When aqueous-phase silicon–nitrogen bond hydrolysis assisted by HF in silicon nitride modeled as the Si(OH)3-N(SiH3)2 cluster (3 additional explicit water molecules, 1 M etchant, associative mechanism) is calculated with B3LYP-D4/C-PCM (remark: this method missed its lab check; ωB97M-V's Si-N barriers are far below those from measured etch rates), the Gibbs free energy rise ΔG (25 °C, between the two barrier-defining points of ωB97M-V) is 79.3 kJ mol⁻¹.